Formula	Space group	Case	Theory	Remark	out-of-plane strain normal to (001) [%]
CoNiSi4	No. 123	biaxially strained by +2% in the (001) plane	PBEsol	-	-2.248
Y2Sc5GaN8	P4/mmm	-2% biaxial strain in the (001) plane	PBEsol	-	1.238
Nb3Si	No. 82	biaxially strained by -2.25% in the (001) plane	PBE	-	2.096
FeRu	P4/nmm	-1.5% biaxial strain in the (001) plane	PBEsol	-	2.026
TiCoCuAl	No. 99	biaxially strained by +1.6% in the (001) plane	PBEsol	-	-1.916
ordered Cd0.5Hg0.5O	No. 123	biaxially strained by +1.6% in the (001) plane	PBE	-	-2.064
KLaSn2O6	No. 121	biaxially strained by -2.25% in the (001) plane	PBEsol	-	1.788
CaPbTe2	P4/mmm	+2.4% biaxial strain in the (001) plane	PBE	-	-0.544
NiAgSi4	P4/mmm	-1% biaxial strain in the (001) plane	PBEsol	-	1.435
TiV4Si3	No. 140	biaxially strained by +1.5% in the (001) plane	PBE	-	-0.894
Na4Ag4SeSTe2	I4mm	+1.2% biaxial strain in the (001) plane	r2SCAN	-	-1.036
Ta2Co	I4/mcm	+2% biaxial strain in the (001) plane	PBE	-	-1.593
WMoGeSi3	P4mm	-1% biaxial strain in the (001) plane	r2SCAN	-	0.379
Li2PdH4	No. 139	biaxially strained by +3% in the (001) plane	PBE	-	-0.511
pentaniobium trisilicide	No. 140	biaxially strained by +2% in the (001) plane	PBEsol	-	-1.399
calcium copper oxychloride	No. 139	biaxially strained by -2.4% in the (001) plane	PBEsol	-	4.133
RbLaAu4O8	No. 82	biaxially strained by -2.4% in the (001) plane	PBEsol	-	1.822
LaMn2Si2	No. 139	biaxially strained by -3% in the (001) plane	PBEsol	-	3.493
zinc indium selenide	No. 82	biaxially strained by -1% in the (001) plane	PBEsol	-	1.018
NbZr3O8	P-4m2	-1% biaxial strain in the (001) plane	PBEsol	-	0.500
BaSrZr2O6	P4/mmm	+2% biaxial strain in the (001) plane	r2SCAN	-	-0.921
Pb2FeNbO6	No. 123	biaxially strained by +2.4% in the (001) plane	PBE	not the ground state	-2.596
NaAgSe	No. 129	biaxially strained by -1.5% in the (001) plane	LDA	-	1.395
SrMnCoAs2	No. 119	biaxially strained by +1.6% in the (001) plane	PBEsol	-	-4.349